DFT results

Formula	Space group	Functional	Result
AuNpRbTe3	No. 63	r2SCAN+rVV10	shortest Au–Te distance 2.74 Å; shortest Np–Te distance 3.05 Å; shortest Rb–Te distance 3.66 Å
Hf3Se	No. 63	r²SCAN	L* 79; CIELAB a* (+ red, − green) -2; CIELAB b* 5; CIELAB chroma C* 5
AuS2SeSnY	No. 63	r2SCAN+rVV10	calculated direct gap E_g,dir with spin-orbit coupling included 1.04 eV
Co4Ga3Ta	No. 139	r²SCAN	bandgap calculated with spin–orbit coupling (SOC) 0.00 eV
Ir4Mn3V	No. 47	r²SCAN	ρλ figure of merit along the worst transport axis 63.3 ×10⁻¹⁶ Ω m²
FePd6Pt2	No. 136	r²SCAN	Fe-site μ_spin magnitude (incl. SOC) 3.57 Bohr magnetons; Pd-site μ_spin magnitude (incl. SOC) 0.33 Bohr magnetons; Pt-site μ_spin magnitude (incl. SOC) 0.42 Bohr magnetons; total spin moment (SOC included) 6.18 μB per formula unit
orthoferrite FeO3Sm	No. 62	r2SCAN+U	elastic constant C11 279 GPa; elastic constant C12 139 GPa; elastic constant C13 146 GPa; elastic constant C22 295 GPa; elastic constant C23 133 GPa; elastic constant C33 303 GPa
Mg2RuY3	No. 65	r²SCAN	optical absorption per unit volume of a small spherical particle in water between 400 and 700 nm 19 μm²/μm³; optical absorption per unit volume of a small spherical particle in water between 700 and 1350 nm 6.9 μm²/μm³
B2CaO6Ru	No. 148	r²SCAN	cell volume per atom 10.6 Å^3/atom
AuY6Zn5	No. 65	r²SCAN	elastic shear modulus 36.4 GPa; tensile modulus 93.0 GPa; Poisson ratio (ν) 0.28; volumetric mass density 6.45 g/cc; inverse volume compressibility 69.7 GPa; A_U 0.40
Ac2Cl2O7Ta2	No. 12	r2SCAN shifted to the HSE06 gap	n_∞ 2.05; ion-clamped dielectric constant 4.19; index of refraction at 589 nm 2.09; long-wavelength refractive-index anisotropy 0.032; optical birefringence at 589 nm 0.039; V_d 36
C11H12N2S	No. 2	r2SCAN+rVV10	shortest C–H distance 1.08 Å; shortest C–N distance 1.32 Å; shortest C–S distance 1.74 Å
C13H22SSi2	No. 2	r2SCAN+rVV10	bulk modulus divided by modulus of rigidity 1.75; speed of sound (longitudinal) 3.48 km s⁻¹; shear wave velocity 1.98 km s⁻¹; Debye-averaged speed of sound 2.21 km s⁻¹; Debye characteristic temperature 303 K; minimum lattice contribution to the thermal conductivity 0.88 W/m·K
AlB2Cr2	No. 127	r²SCAN	optical absorption per unit volume of a small spherical particle in water between 400 and 700 nm 13 μm²/μm³; optical absorption per unit volume of a small spherical particle in water between 700 and 1350 nm 3.6 μm²/μm³
CNiPtY2	No. 123	r²SCAN	imaginary dielectric function ε_2 (interband only) at 0.5 eV 36; imaginary dielectric function ε_2 (interband only) at 0.75 eV 20; imaginary dielectric function ε_2 (interband only) at 1 eV 16; imaginary dielectric function ε_2 (interband only) at 1.25 eV 14; imaginary dielectric function ε_2 (interband only) at 1.5 eV 18; imaginary dielectric function ε_2 (interband only) at 2 eV 18
K7Au3O2	I4/mmm	r²SCAN	calculated minimum direct energy gap 0.89 eV; bandgap calculated with spin–orbit coupling (SOC) 0.76 eV
GaNi3Sc3	No. 63	r²SCAN	optical absorption per unit volume of a small spherical particle in water between 400 and 700 nm 17 μm²/μm³; optical absorption per unit volume of a small spherical particle in water between 700 and 1350 nm 5.9 μm²/μm³
Cu3MnO16P4	No. 6	r2SCAN+U	J_s 0.16 T
La2RhAg	R-3m	r²SCAN	imaginary dielectric function ε_2 (interband only) at 0.5 eV 69; imaginary dielectric function ε_2 (interband only) at 0.75 eV 34; imaginary dielectric function ε_2 (interband only) at 1 eV 28; imaginary dielectric function ε_2 (interband only) at 1.25 eV 27; imaginary dielectric function ε_2 (interband only) at 1.5 eV 21; imaginary dielectric function ε_2 (interband only) at 2 eV 16
CoO6Sr2W	No. 12	r2SCAN+U shifted to the HSE06 gap	n_∞ 2.15; ion-clamped dielectric constant 4.61; index of refraction at 589 nm 2.23; long-wavelength refractive-index anisotropy 0.012; optical birefringence at 589 nm 0.014; V_d 19
sarcopside-type Co3O8P2	No. 14	r2SCAN+U	N_v at 300 K 4e+20 cm^-3; spacing between the uppermost valence band and the next one of like spin 0.00 eV; energy distance to the opposite-spin VBM 0.07 eV
Ta2NbRu3	Pmma	r²SCAN	cell volume per atom 15.7 Å^3/atom
K2PaNpO6	Fm-3m	r²SCAN	cell volume per atom 16.1 Å^3/atom
Bi2CuScSe5	No. 36	r2SCAN + spin-orbit coupling	r²SCAN energy gap with spin-orbit interaction 0.46 eV
IrRbRhSb2	No. 119	r2SCAN+rVV10	imaginary dielectric function ε_2 (interband only) at 3 eV 7.4; imaginary dielectric function ε_2 (interband only) at 5 eV 7.4
CaO6TeZn2	No. 146	r2SCAN + spin-orbit coupling	valence-band spin splitting Δ_v 21 meV; spin-splitting energy ΔE (CB) 0.00 meV
Ca2MgAl3	R-3m	r²SCAN	EFG tensor eigenvalue V_zz for Ca 0.82 ×10²¹ V/m²; (V_xx − V_yy)/V_zz at the Ca site 0.00; magnitude of e²qQ/h at the Ca site 0.804 MHz; highest-frequency Ca NQR line 0.172 MHz; EFG tensor eigenvalue V_zz for Mg -0.18 ×10²¹ V/m²; (V_xx − V_yy)/V_zz at the Mg site 0.00
C22H14N2	P-1	r2SCAN+rVV10	elastic constant C24 -0.5 GPa; elastic constant C25 -1.5 GPa; elastic constant C26 -0.6 GPa; elastic constant C34 5.0 GPa; elastic constant C35 23.1 GPa; elastic constant C36 4.4 GPa
B11Ta8	No. 44	r²SCAN	imaginary dielectric function ε_2 (interband only) at 0.5 eV 67; imaginary dielectric function ε_2 (interband only) at 0.75 eV 47; imaginary dielectric function ε_2 (interband only) at 1 eV 35; imaginary dielectric function ε_2 (interband only) at 1.25 eV 26; imaginary dielectric function ε_2 (interband only) at 1.5 eV 24; imaginary dielectric function ε_2 (interband only) at 2 eV 21
Ni3Sc3Zn	No. 63	r²SCAN	electron occupation of the 3d subshell per scandium atom 1.9; occupied Sc 3d band center relative to the Fermi level -1.99 eV; electron occupation of the 3d subshell per nickel atom 8.9; occupied Ni 3d band center relative to the Fermi level -2.21 eV; electron occupation of the 3d subshell per zinc atom 9.9; occupied Zn 3d band center relative to the Fermi level -7.35 eV
Mg2InBi	P4/mmm	r2SCAN+rVV10	reflectivity at 450 nm 72 %; reflectivity at 550 nm 67 %; reflectivity at 633 nm 62 %; reflectivity at 650 nm 62 %
BaIrO8V2	No. 147	r²SCAN	spacing between the uppermost valence band and the next one of like spin 0.13 eV